DFT results

Within PW91, As1 Li3 Te4 (#121) is found to have a calculated smallest direct gap of 0.659 eV.

antiperovskite Na₃OI was studied in PBE, where its volume equals 21.3 Å³/atom.

Within PBEsol, Hf2NbTiO8 (P-42m) (-0.75% biaxial strain in the (001) plane) (remark: doubtful: the cell may not be fully relaxed) is found to have a lattice constant c of 4.982 Å, a shortest distance from Ti to its first shell of neighbours of 1.861 Å and a longest distance from Ti to its first shell of neighbours of 1.861 Å.

Pt3 Si8 Ti5 (#6) was studied in r²SCAN, where its volume equals 14.7 Å³/atom.